tetragonal TaVMoGa₄ (I4̄m2, No. 119) | hybrid DFT (HSE06) (remark: doubtful: the average over energy may be far from the value at the Fermi level itself, and can even change the other way) | density of states within about 0.2 eV of the Fermi level: 0.460 states/eV per atom
cubic RuPtP (F4̄3m, No. 216), (110) in-plane biaxial strain of +1% | LAK | density of states within about 0.2 eV of the Fermi level: 0.326 states/eV per atom | mean Fermi velocity: 8.930 10⁵ m/s